compound, symmetry, system, method, mean Fermi velocity vF [×10⁵ m/s]
La3Cd2As6, C2/m, "r2SCAN structure, axes b < c < a", r²SCAN, 12.6